First-principles data

When PdSc2 (No. 227) (geometry optimized at the r²SCAN level) is calculated with LAK + Boltzmann transport with a constant relaxation time (remark: the same calculation in r2SCAN missed its lab check on Hall coefficients for a constant mean free path; it has a gap, or nearly one, in some functional, so may be no metal), the ordinary Hall coefficient for ω_cτ ≪ 1 at 295 K (R_H < 0 for electrons) is 0.458 ×10⁻¹⁰ m³/C.
When an O atom (bonded to 3 In at 2.05 to 2.14 Å) in a-In-Ga-O (cation ratio In:Ga = 2:1) (quenched, defect-free, sample ID 2) is calculated with LAK on r2SCAN geometries (remark: such values missed their lab check; a learned potential made the glass), the ¹⁷O quadrupolar coupling constant C_Q is 2.16 MHz.
When the electron-induced dipolar dissociation of gaseous VO(NH2)2 into O⁻ and V(NH2)2⁺ is calculated with r2SCAN-D4//ωB97X-D3(BJ) (remark: not checked against measurements), the thermodynamic energy threshold E_thr at 0 K is 12.25 eV.
We ran HSE06 on a Vac_Si center in hafnium orthosilicate (No. 141) (charge -2, spin 1, about C2 symmetry, nucleus: Si with 4 O at 1.62 to 1.63 Å, 3.4 Å from the atom with the most spin, mean of 2 alike) (remark: this charge is never the stable one; the isotropic part lacks core polarization) and found that its eigenvalue of A(²⁹Si) closest to zero is 0.32 MHz, its median-magnitude eigenvalue of A(²⁹Si) is -0.32 MHz and its ²⁹Si principal hyperfine coupling constant of largest magnitude is 0.53 MHz.
We ran HSE06 on r2SCAN geometries on a Zn atom (bonded to 4 O; 3.97 Å from the defect) at an O vacancy holding two H (charge 0; as two H on metals; the missing O was bonded to 1 In, 1 Ga and 1 Zn; nearest metals Ga at 1.9 Å, Zn at 2.3 Å, In at 2.5 Å, Ga at 2.8 Å and Ga at 3.1 Å) in amorphous InGaZnO4 (remark: such values missed their lab check; a learned potential made the glass; includes a lasting rearrangement of the glass) and found that its electric quadrupole interaction constant C_Q(⁶⁷Zn) is 23.1 MHz.
We ran PBEsol on r2SCAN+rVV10 geometries on a free-standing (001) slab of polar orthorhombic (Pca21) HfO2 with 6 cation layers (polar axis c, with 1 × (O²⁻ added on the positive face and O²⁻ taken off on the negative face) per 26 Å² cell, faces named by its polarization as cut) (remark: not checked against measurements; the film left that phase as it relaxed, and what it became depends on the search) and found that its surface excess energy per unit area relative to the parent crystal, averaged over both sides is 1.498 J m⁻², its ΔE_tot w.r.t. the bulk P21/c phase is 468.2 meV per cation and its vacuum-level shift on going from the negatively to the positively polarised face is 0.00 eV.
We ran r2SCAN+rVV10 on the reaction Hf(OtBu)4 → C16H35HfO4* + H* (by C-H scission; Hf(OtBu)4 = tetrakis(tert-butoxo)hafnium) at a full inhibitor layer of pyridine (bound by pyridine → pyridine*; 2.5 per nm²), less one molecule per cell, on bare Ru(0001) slab (A = 1.57 nm² per cell) (remark: not checked against measurements) and found that its transition-state energy relative to the separated reactants is -0.51 eV, its transition-state energy relative to the adsorbed state is 0.65 eV, its change in transition-state energy on inhibition, inhibited minus uninhibited, most favourable site on each surface is 1.81 eV and its adsorbed-product state energy with respect to the isolated reactants is -1.47 eV.
We ran r2SCAN+rVV10 on rescaled rev-vdW-DF2 geometries on the Si-terminated Mo3Si(110) slab with Sn substituted at one Si site 3.2 Å below the surface (remark: the same calculation in rev-vdW-DF2 missed its lab check on pure metals) and found that its energy to substitute tin for silicon, with solid α-tin and solid silicon as reservoirs is 1.74 eV.
We ran PBEsol on the polar Pca2₁ phase of Hf0.5Zr0.5O2 with 6.25 cat.% Si ((001) film biaxially strained by -3%, one Hf15Zr15Si2O64 SQS, P reversal in 32 f.u., lowest path found, path unconstrained) (remark: not checked against measurements) and found that its transition-state energy for polarization switching, relative to the initial polar state is 21.8 meV per formula unit.
When an antiparallel stack of one upper PtS2 layer and one lower GaS layer with the AbbA BaC stacking pattern (stacking listed bottom to top, anions in uppercase, layers strained to a common in-plane lattice constant) is calculated with optB86b-vdW (remark: not checked against measurements; sensitive to the choice of valence shells), the van der Waals gap (distance between facing atomic planes) is 3.074 Å.
When gaseous RuCpCl (name: chloro(cyclopentadienyl)ruthenium) is calculated with ωB97M-V//ωB97X-D3(BJ), the ΔE_relax (cation, neutral geometry → cation geometry) is -0.17 eV.
We ran ωB97M-V/SMD//B3LYP-D4 with 12 explicit outer waters on C4H5O6⁻(aq) (singlet, protonated at alcohol O ×2 and carboxyl O; ligand, in any protonation state: L-tartrate) and found that its ⟨Σq_IAO⟩ of the outer waters is -0.23 e.